Q: What does r²SCAN give for the C_Si–H complex near the Si(001)/SiO$_2$ interface (z = 3.8 Å into Si, with z = 0 at interface 1) (remark: one site in one model; not checked against measurements)?
A: The binding energy referenced to interstitial hydrogen 7.1 Å inside the silicon (positive when bound, Fermi level at the silicon valence band edge) is 0.78 eV, the E$_{bind}$ w.r.t. interstitial H lying 7.1 Å into the Si (mid-gap Fermi energy in Si, positive for exothermic binding) is 1.16 eV and the energy gained on trapping H from an interstitial site 7.1 Å deep in the Si with E$_F$ at the bottom of the Si conduction band is 1.17 eV.